Calculated properties

DD-r²SCAN + one-dimensional multiphonon theory with HSE06 coupling predicts that a nitrogen antisite on the gallium site (N_Ga) in GaN (gallium nitride) (μ_tot(q = +2) = 0 μB, μ_tot(q = +1) = 1 μB, q = +1 in a metastable atomic configuration) (remark: a lower electronic state was found; depends on where the coupling is taken; such values missed their lab check badly, and real capture can be far faster) has a hole capture cross section by direct multiphonon emission at 300 K for the defect in charge state +1 of 9.9e-17 cm².